{"formula": "amorphous HfO2 with 6.7 OH/nm²", "case": "reaction [C6H13S]* + HfCp(NMe2)3 → NMe2* + [C6H13S]Hf(C5H5)(NMe2)2 (HfCp(NMe2)3 = (cyclopentadienyl)tris(dimethylamido)hafnium) at a full inhibitor layer of hexanethiol (bound by HexSH + OH* → C6H13S* + H2O; 4.2 per nm²), less one molecule per cell,, in-plane cell area 1.19 nm²", "xc": "optB88-vdW//r²SCAN+rVV10", "remark": "not checked against measurements; from a constrained structure, not a true saddle; one patch of a glass that a learned potential made", "ΔE‡ relative to the separated reactants [eV]": 0.48, "activation barrier from the adsorbed state [eV]": 1.73}
{"formula": "conversion of Al(N(CH3)2)* + H* to Al* + HN(CH3)2* over CoAl(110) (Al/Co-terminated)", "xc": "optB88-vdW//rev-vdW-DF2", "remark": "this method puts whole depositions too far uphill", "ΔE_rxn (species adsorbed separately) [eV]": 1.00}
{"formula": "4H-SiC", "sg": "P63mc, hexagonal", "case": "substitutional oxygen impurity at the carbon site neighboring a substitutional phosphorus impurity at the silicon site, 4H polytype, charge +1, on the Si site with 4 C at 1.88 to 1.89 Å and the C site with 4 Si at 1.88 to 1.90 Å, atom: P with 3 C at 1.84 to 1.85 Å, part of the defect", "xc": "r²SCAN ΔSCF", "remark": "such values missed their lab check, which had only other elements", "ΔEB(P 2p) relative to P_Si (q = +1) [eV]": -2.20, "initial-state contribution to the P 2p core-level shift relative to substitutional P on the Si site in charge state +1 [eV]": -2.05, "final-state relaxation contribution to the P 2p BE shift (reference: P on the Si sublattice at charge +1) [eV]": -0.15}
{"formula": "ZnInGaO4", "sg": "R3m", "case": "Ca on In's site, ordered model, charge -1, no free-carrier scattering, 1e20 defects/cm³, averaged over directions", "xc": "HSE06 (partly with r²SCAN force constants) + T-matrix and Boltzmann transport", "remark": "the same calculation in r2SCAN missed its lab check on dopants that give free carriers; the defect's scattering is probably a little low; the real, disordered material conducts heat much less well", "κ_lat at 300 K with the defect modeled as a pure force-constant perturbation [W/mK]": 23.9}
{"formula": "the reaction SiI3* → SiI2* + I* on Si-terminated tetragonal WSi2(112)", "xc": "r²SCAN+rVV10//rev-vdW-DF2", "remark": "the same calculation in rev-vdW-DF2 missed its lab check", "reaction barrier measured from the adsorbed reactant [eV]": 0.49}
{"formula": "fluorite CaF2", "case": "interstitial fluorine, most stable geometry for each charge state", "xc": "DFT (r2SCAN)", "remark": "the supercell may bias an open shell's anisotropy; not checked against measurements", "formation energy sensitivity to equibiaxial tensile strain in the (001) plane for the defect with charge 0, ∂E_form/∂ε [meV/%]": -50, "rate of change of the formation energy with uniaxial-stress tensile strain along [110], q = 0, lowest value over orientations [meV/%]": -30, "maximum ∂E_form/∂ε over orientations, uniaxial tension along [110] with lateral relaxation, charge state 0 [meV/%]": 3}
{"formula": "diamond cubic Si", "sg": "Fd-3m", "case": "Ge on Si's site next to interstitial H, charge -1, C3v symmetry, atom: the defect's H, with 1 Si as neighbours", "xc": "DFT (r2SCAN)", "Einstein wavenumber ν̃_E in the stiffest direction with the remaining atoms held fixed [cm^-1]": 1286, "second-highest vibrational wavenumber from the single-atom partial Hessian (all other atoms frozen) [cm^-1]": 766, "lowest principal Einstein frequency of the atom with the rest of the lattice held fixed [cm^-1]": 765}
{"formula": "gas-phase reaction Al(CH3)2Br → Al(CH2)Br + CH4", "xc": "r²SCAN+rVV10//PBE0-D3(BJ)", "remark": "not checked against measurements", "enthalpy of reaction at 298 K [kJ/mol]": 287.2}
{"formula": "Lu5Ge3", "sg": "P63/mcm, hexagonal", "case": "r2SCAN lattice parameters and atomic positions", "xc": "HSE06 + Boltzmann transport with a constant relaxation time", "remark": "the same calculation in r2SCAN missed its lab check on Hall coefficients for a constant mean free path", "ordinary low-field Hall coefficient RH for B ∥ a at 295 K (negative for electrons) [×10⁻¹⁰ m³/C]": -14.3, "ordinary Hall coefficient R0 in the low-field limit (T = 295 K, H ∥ c, negative for electrons) [×10⁻¹⁰ m³/C]": -25.2, "ordinary RH at 295 K (low-field limit, directional average, negative if electron-like) [×10⁻¹⁰ m³/C]": -17.9}
{"formula": "gas-phase dissociative electron attachment e⁻ + BH2(NEt2) → BH2⁻ + NEt2", "xc": "PBE0-D3(BJ)//ωB97X-D3(BJ)", "remark": "not checked against measurements; a ground state's spin is unsure", "thermochemical threshold Eth(0 K) [eV]": 5.04}
{"formula": "wurtzite GaN with 16.7% B on the cation sublattice", "case": "(0001) layer biaxially strained by +1%, one Ga40B8N48 quasirandom cell, no configurational averaging", "xc": "r²SCAN+rVV10", "average AIM (Bader) charge of Ga [e]": 1.66, "average AIM (Bader) charge of B [e]": 2.19, "average AIM (Bader) charge of N [e]": -1.75}
{"formula": "hydrogenated amorphous silicon carbonitride (SiCN:H) with 21% H (modelled as Si46N32C26H28)", "case": "reaction Si-H + HF → Si-F + H2 of one molecule with one Si-H bond, at one 1.48 Å bond picked for a low product, with the attacked Si bonded to 1 H and 3 N, and the leaving H to 1 Si", "xc": "PBE0-D3(BJ) on r²SCAN+rVV10 geometries", "remark": "the glass is a bond-switching model; this glass's gap and easiest reactions may be those of defects", "computed Γ-point band gap of the cell before the molecule is introduced [eV]": 4.64, "computed HOMO–LUMO gap of the reactant-complex cell at Γ [eV]": 4.63, "computed HOMO–LUMO gap of the transition-state cell at Γ [eV]": 4.62, "computed supercell band gap at Γ in the product state [eV]": 4.63}
{"formula": "NbAs", "sg": "I41md, tetragonal", "case": "freestanding 1.18 nm thick membrane with (001) surface orientation, made, thickness: 8 atomic layers, termination: asymmetric (Nb on top), top-side adsorbate: ordered N at 8.3 atoms/nm², temperature: 300 K, transport axis: in-plane <100> with the higher conductance", "xc": "PBEsol + non-self-consistent spin-orbit coupling on rescaled r²SCAN geometries", "remark": "not checked against measurements", "G_ball/W [G₀/nm]": 6.86, "Sharvin conductance per unit cross section GSh/A [×10¹⁵ S/m²]": 0.455, "ballistic conductance per area normalized to the bulk value": 9.80, "electrical conductivity normalized to the bulk value for the same constant relaxation time": 7.95}
{"formula": "Ge", "sg": "Fd-3m, cubic", "case": "substitutional C on the Ge site at the 90° Shockley partial dislocation, Burgers vector 1/6⟨112⟩, line along ⟨110⟩, glide plane (111), core structure: glide set, with the double-period reconstruction, one defect per 16.1 Å of line", "xc": "DFT (r2SCAN)", "remark": "this method missed its lab check in Si", "defect–dislocation interaction energy, attraction counted as positive, Fermi energy 0.02 eV above the valence band edge [eV]": 0.78, "defect–dislocation interaction energy, attraction counted as positive, Fermi energy 0.24 eV above the valence band edge [eV]": 0.78}
{"formula": "O vacancy near the interface of SiO2 on the polar faces of GaN", "case": "interface 2, GaN (000-1) (N face)/amorphous SiO2, d = 5.9 Å into the SiO2, site bonded to 2 Si atoms", "xc": "hybrid DFT (HSE06)", "remark": "one site in one model; this method missed its lab check", "isotropic Si-29 hyperfine coupling constant of the atom with the largest spin density, charge state +1 [MHz]": -1284.6}
{"formula": "Cu", "sg": "Fm-3m", "case": "cleavage through a sheet of As on Cu sites in the (111) plane, 4.52 As per nm² or 1 per 4 primitive cells of the plane, neutral cell, cut between atomic planes 2.06 Å apart", "xc": "r²SCAN+rVV10 on r²SCAN geometries", "remark": "not checked against measurements", "change in the work of rigid separation from the pure host value, per arsenic atom [eV]": -1.21, "critical stress σc for rigid cleavage, estimated at the r²SCAN peak-stress opening [GPa]": 18.3, "relative change in cohesive strength vs. the pure crystal (estimated at the r2SCAN peak-stress separation) [%]": -24.0}